{"formula": "GaF3(01-12) at its fivefold site", "case": "vacancy left by removing a top Ga atom (originally bonded to 5 F) and 3 F, 2.01 nm² cell", "xc": "HSE06-D3(BJ)//r2SCAN+rVV10", "remark": "not checked against measurements", "change in energy once the other metal atoms can change sites [eV]": -0.36}